First-principles data

monoclinic SnPbS$_2$ (C2/m), neutral Sn vacancy (site 3 of 3), 48-atom cell, from the pure elements by PBEsol -> defect formation energy 1.0 eV